DFT results

[PBEsol] triclinic Hg₂Cd₃MgTe₆ (space group P1): calculated energy of the lowest unoccupied state relative to the highest occupied state = 0.180 eV